Calculated properties

When NaNbSe3 (R-3) is calculated with vdW-DF-cx, the heat of formation is -0.85 eV atom⁻¹.